Q: What does r2SCAN give for the (11-20) Ti4InGeN2 surface (P-6m2) (7.6 Å film)?
A: The mean nearest-neighbour (NN) spacing is 2.203 Å, the geometric slab thickness excluding atomic radii is 6.391 Å and the shortest nearest-neighbor distance is 1.931 Å.

Q: What does rev-vdW-DF2 give for Pb substituting for Sn (site 3 of 4) in La3Ru2Sn7 (P2/m) (1 in 14) (remark: doubtful: it includes the strain energy of another functional's geometry)?
A: The substitutional energy is 0.6 eV.

Task: estimate the HISS result for the (100) intermetallic TiCoAl surface (I4mm) (5.6 Å film).
Answer: vacuum work function 3.5 eV

Task: estimate the r2SCAN result for Zn-site Ti (site 2 of 3) in zinc molybdenum oxide Zn3Mo2O9 (P21/m) (1 in 6).
Answer: cell length a 7.764 Å, b-axis length 7.076 Å, unit-cell parameter c 8.383 Å, average bond length at the dopant site (5 nearest neighbors) 1.966 Å and volumetric strain based on volume per atom 0.255 %